Simulation summary

a calculation of effective masses (r2SCAN on HSE06's structure, without spin-orbit coupling) run on Pb2HfO4 (space group P42/mbc) finished: abs(Ec↑ − Ec↓) = 0.00 eV, energy separation to the next conduction band at the CBM = 0.77 eV, minimum splitting between the top two valence bands near the VBM = 0.00 eV, mh* along the lightest direction = 1.26 m0, hole effective mass in the heaviest direction = 1.50 m0, energy separation between the VBM and the opposite-spin valence band edge = 0.00 eV